Simulation summary

DFT (LDA) predicts that zirconium germanate [Cmmm] has a lowest zone-centre optic mode frequency (negative when imaginary) of 118.3 cm^-1, a direction-averaged optical dielectric constant of 4.879 and an isotropically averaged refractive index n(λ → ∞) of 2.209. DFT-PBEsol gives Pd4Au3Al [I4/mmm] a lowest zone-centre optic mode frequency (negative when imaginary) of 88.73 cm^-1, a phonon-limited in-plane resistivity ρab at 300 K of 5.791 μΩ-cm, a c-axis resistivity due to electron-phonon scattering at 300 K of 6.515 μΩ-cm, a λep of 0.090 and a mean free path of electrons at 300 K of 38.23 nm. SevenNet-0 (machine-learned potential) gives Ba3In2O5Se [P4/mmm] a lowest zone-centre optic mode frequency (negative when imaginary) of 38.92 cm^-1. DFT-r2SCAN predicts that GaSiTi [Cmcm] has a lowest zone-centre optic mode frequency (negative when imaginary) of 107.6 cm^-1. DFT-HSE06 predicts that NiPbZr2 [P21/m] (in the unit cell of Zr2NiGe) has a lowest zone-centre optic mode frequency (negative when imaginary) of 66.84 cm^-1. DFT-r2SCAN predicts that NiV4 [C2/m] has a lowest zone-centre optic mode frequency (negative when imaginary) of 132.3 cm^-1. rev-vdW-DF2 predicts that AgAlLiSc [F-43m] has a lowest zone-centre optic mode frequency (negative when imaginary) of 171.9 cm^-1. DFT-PBEsol gives MgO2Sr [P3121] a lowest zone-centre optic mode frequency (negative when imaginary) of 54.18 cm^-1, a direction-averaged optical dielectric constant of 3.409, an isotropically averaged refractive index n(λ → ∞) of 1.846 and a Δn (ne − no) of 0.012. rVV10 predicts that AlGaS2Se [Cm] (+1% biaxial strain parallel to (100)) has a lowest zone-centre optic mode frequency (negative when imaginary) of 87.94 cm^-1. DFT-PBEsol gives BrIOSr2 [Ima2] (+1.5% biaxial strain parallel to (100)) a lowest zone-centre optic mode frequency (negative when imaginary) of 32.11 cm^-1, a direction-averaged optical dielectric constant of 3.749 and an isotropically averaged refractive index n(λ → ∞) of 1.936. DFT-r2SCAN gives SrGa2O4 [P21] a lowest zone-centre optic mode frequency (negative when imaginary) of 65.99 cm^-1, a direction-averaged optical dielectric constant of 3.168 and an isotropically averaged refractive index n(λ → ∞) of 1.780. PET-OMat-S+D3(BJ) (machine-learned potential) gives Rb4H4TeSSe2 [Cm] a lowest zone-centre optic mode frequency (negative when imaginary) of 21.66 cm^-1.